Computed values

HSE06 hybrid DFT run on MnZnF6 [Fm-3m, #225] finished: largest atomic moment = 2.50 μB, magnetisation = 0.00 T, lead of parallel spins over the best other order = -2 meV per magnetic atom; vs measured: MnZnF6 (phase not stated): saturation moment per atom 0.359 μB (4.2 K)
r2SCAN meta-GGA run on Y3HfN4 [Cmmm] finished: elongation of the equilibrium shape = 1.03, flatness of the equilibrium shape = 1.01, share of the equilibrium shape on its main form of face = 67 %, mean surface energy of the equilibrium shape = 1.239 J/m², formation energy of a 5 nm particle = -1.812 eV per atom, sphericity of the equilibrium shape = 0.81
r2SCAN meta-GGA run on ZnIrTi6 [Pm-3, #200], (210) face finished: surface energy = 2.04 J/m2
r2SCAN+rVV10 run on LaSiTe3 [P21/c] finished: formation energy = -1.01 eV/atom
r2SCAN meta-GGA run on TaK3Te2Se2 [Pnma, #62] finished: density = 3.98 g/cm³, energy above competing phases = -11 meV/atom, cohesive energy = 3.68 eV/atom
r2SCAN meta-GGA run on AlInZnO4 [Cmcm, #63], (110) face finished: ionization energy = 6.40 eV
r2SCAN meta-GGA run on Pd3Tl2Se2 [R-3m] finished: formation energy = -0.40 eV/atom
RPBE run on Zn17Gd2 [R-3m, #166], (0001) face (remark: relaxed again to a volume 8% larger than its try's) finished: adsorption energy of OH by RPBE = -0.90 eV, adsorption energy of Cl by RPBE = -1.53 eV, adsorption energy of Cl less that of OH by RPBE = -0.633 eV
r2SCAN meta-GGA run on Al3CoZr2 [R-3m, #166] finished: net magnetic moment = 0.00 μB/atom
r2SCAN+rVV10 run on Sn4TeSe3 [Pm] finished: shear modulus = 19 GPa, Young's modulus = 47 GPa
r2SCAN meta-GGA run on Mn2Ta [Cm, #8], spin polarization neglected finished: density = 12.45 g/cm³, cohesive energy = 4.66 eV/atom, states at Fermi level = 1.385 per eV per atom
r2SCAN meta-GGA run on Al3ScN4 [Cm, #8], Au interstitial (remark: with the framework broken) finished: binding energy of one added Au atom = -6.27 eV
HSE06 hybrid DFT run on ZnMgO2 [Pna2_1, #33] finished: complexity factor of the electrons in HSE06 = 1, electron mass in HSE06, in the lightest direction = 0.33 mₑ, electron mass in HSE06, in the heaviest direction = 0.33 mₑ, assured complexity factor of the electrons in HSE06 = 1, assured density-of-states mass of the electrons in HSE06 = 0.33 mₑ, least vertical distance from the electrons' band to the next, near its edge, in HSE06, up to 5 eV = 4.04 eV
r2SCANh run on Sr24Sb8B8SeO23 [Amm2, #38] finished: formation energy = -2.53 eV/atom
RPA on RPBE's orbitals, for r2SCAN's lowest face run on Nb2CS MAX phase [P6_3/mmc, #194] finished: surface energy by the RPA = 1.34 J/m²
r2SCANh run on PdOsSb6 [C2/m, #12] finished: formation energy = -0.25 eV/atom
r2SCAN meta-GGA run on SnHf3C [Cmcm, #63], (011) face finished: work function = 3.74 eV
r2SCAN+rVV10 run on Sc4Te5S [C2/m, #12] finished: bulk modulus = 43 GPa
DFT-LDA run on NiZr2Ge2 [C2/m, #12], (10-1) face, spin polarization neglected finished: work function = 4.18 eV
r2SCAN meta-GGA run on GaInGeS [I2_12_12_1, #24], (101) face finished: surface energy = 0.62 J/m2
r2SCAN meta-GGA run on Mg2Si [Pnma], (210) surface finished: work function = 3.92 eV
r2SCAN meta-GGA run on BiCdSb [P1, #1], (100) face finished: adsorption energy of H by r2SCAN = 0.40 eV, adsorption energy of S by r2SCAN = -0.63 eV, adsorption energy of H less that of S by r2SCAN = 1.03 eV
r2SCAN meta-GGA run on Sn8Ga7Pt8Re [F-43m, #216], spin polarization neglected finished: formation energy = -0.43 eV/atom
r2SCAN meta-GGA run on In4SbTe3 [I4/mmm] finished: density = 6.76 g/cm³, energy above competing phases = 87 meV/atom, cohesive energy = 2.70 eV/atom, states at Fermi level = 0.34 per eV per atom
DFT-LDA run on HfSc3Si8 [Pmm2, #25], (103) face finished: surface energy = 1.78 J/m2
r2SCAN meta-GGA run on SnPdCa [Pnma, #62], (210) face finished: work function = 3.52 eV
r2SCAN meta-GGA run on Co3Ti2Zr [P4/mmm, #123] finished: largest atomic moment = 1.43 μB, magnetisation = 0.38 T, size of the spin polarisation at Fermi level = 62 %, lead of parallel spins over the best other order = 14 meV per magnetic atom
r2SCAN meta-GGA run on Mn6ZrGe6 [P6/mmm, #191] finished: density = 7.72 g/cm³, energy above competing phases = 5 meV/atom, cohesive energy = 4.00 eV/atom, states at Fermi level = 0.28 per eV per atom
DFT (PBEsol) run on CuPt-ordered AlGaAs2 finished: bulk modulus = 71 GPa
HSE06 (on a learned potential's structures, which DFT didn't relax again where its forces were small, with any size correction from that potential's own relaxations, and in HSE06's lattice) run on Y3LaO6 [Ia-3, #206] finished: migration barrier for interstitial Cu along the easiest path, by HSE06 = 1.118 eV
r2SCAN+U run on beta-VTeO4 (remark: the magnetic order is undecided) finished: net magnetic moment = 0.17 μB/atom
the study of a defect (r2SCAN, against HSE06's band edges) run on orthorhombic Bi2SiO5 [Cmc2_1, #36], Si-site Sb finished: defect's formation energy in mid-gap, under the growth that favours it = 1.69 eV